Computed values

Q: What does HSE06 hybrid DFT give for self-trapped holes (a peroxide at charge +2) in amorphous In-Ga-Zn oxide (In:Ga:Zn = 5:1:6) (on atoms within a few Å of an O site at the top of the valence band, originally bonded to Ga at 1.88 Å, Zn at 2.00 Å, In at 2.15 Å, Zn at 2.17 Å, Fermi level at the conduction band minimum, against the perfect film) (remark: a learned potential made the glass; not checked against measurements, and a related check on crystals missed; one site in one model; includes a lasting rearrangement of the glass)?
A: The formation energy in charge state +2 is 2.62 eV.

Q: What does HSE06 hybrid DFT give for a single N-for-O substitution in an amorphous oxide with cation composition In:Ga:Zn = 1:2:1 (at an O site originally bonded to Ga at 1.84 Å, Zn at 1.88 Å, Ga at 1.88 Å, Fermi level at the conduction band minimum, against ½N2 and ½O2) (remark: a learned potential made the glass; not checked against measurements, and a related check on crystals missed; a single hole may be bound too weakly; one site in one model; may include the glass's own relaxation)?
A: The formation energy in charge state 0 is 4.31 eV.

Q: What does rev-vdW-DF2 give for Al(N(CH₃)₂)3F(ads) on Al₃Ti(110) (Al termination) (remark: this method missed its lab check)?
A: The reaction energy of formation from solid aluminum and the gases CH₄, NH₃, HF and H₂ is 0.78 eV.

Q: What does optB88-vdW//rev-vdW-DF2 give for CHCCCHCHC adsorbed on Ir(211) precovered with 5.5 O per nm² (1.09 nm² cell) (remark: the same calculation in rev-vdW-DF2 missed its lab check on clean surfaces)?
A: The ΔE_form (ref. CH₄(g) and H₂(g)) is 7.09 eV and the adsorption energy difference from the bare surface (positive if weaker) is 1.22 eV.

Q: What does r2SCAN meta-GGA give for interstitial O in amorphous In-Ga-Zn-O with an In:Ga:Zn atomic ratio of 4:1:1 (at a site where it rests at charge 0 as a peroxide ion, with O bonded to In at 2.12 Å, In at 2.29 Å, and O bonded to Ga at 2.07 Å, In at 2.17 Å, In at 2.49 Å, Fermi level at the conduction band minimum, against ½O2) (remark: a learned potential made the glass; not checked against measurements, and a related check on crystals missed; one site in one model)?
A: The formation energy in charge state 0 is 0.57 eV.

Task: estimate the r2SCAN+rVV10//rev-vdW-DF2 result for Rh(211) with adsorbed Rh(CH₂CHCH)(CO)₂ (remark: the same calculation in rev-vdW-DF2 missed its lab check; the slab's lower magnetic state isn't used).
Answer: ΔE_form (ref. Rh(s), CH₄(g), H₂O(g), H₂(g)) 4.25 eV

Task: estimate the HSE06 hybrid DFT result for the self-trapped-hole peroxide state (q = +2) in amorphous Ga₂O₃ (on atoms within a few Å of an O site of the highest valence state, which started with Ga bonds of 1.84, 1.92 and 2.11 Å, for EC − EF = 0, perfect film taken as zero) (remark: a learned potential made the glass; not checked against measurements, and a related check on crystals missed; one site in one model).
Answer: formation energy in charge state +2 4.71 eV

Q: What does r2SCAN+rVV10//rev-vdW-DF2 give for O-precovered Ru(0001) (9.8 O per nm²) with adsorbed CH₂CNC (supercell area of 1.02 nm²) (remark: the same calculation in rev-vdW-DF2 missed its lab check on clean surfaces)?
A: The formation energy w.r.t. CH₄(g) + NH₃(g) + H₂(g) is 5.60 eV and the adsorption energy difference from the bare surface (positive if weaker) is 1.46 eV.